First-principles data

crystal & symmetry & case & theory & electronic DOS in a window of about ±0.4 eV centered on the Fermi energy [states/eV per atom] \\
\hline
Ti2W & P-3m1 & neutral Ti-on-W antisite, 27-atom cell & DFT-LDA & 1.445 \\
SrLaIr4Ge4 & P4/mmm & As substituting for Ge (site 1 of 2), 1 in 16 & HSE12s & 0.298 \\
O2SbSc2 & I4/mmm & Bi_Sb, substitution level 1/5 & rev-vdW-DF2 & 0.134 \\
Mg3Rh4Ti & P4/mmm & Pd_Rh, substitution level 1/16 & HSE12s & 0.286 \\